First-principles data

Task: estimate the rev-vdW-DF2 result for a single adsorbed Pt atom on θ-TaN(0001) bearing a full NH layer at the next N positions (remark: an idealized termination).
Answer: nearest N neighbor distance at the minimum-energy binding site 1.98 angstrom, adatom height at the lowest-energy site, relative to the outermost atom of the clean surface 1.03 angstrom, atoms-in-molecules (AIM) charge at the lowest-energy site -0.23 e and magnitude of the adatom's Hirshfeld magnetic moment (spin only) at the lowest-energy site 0.00 μ_B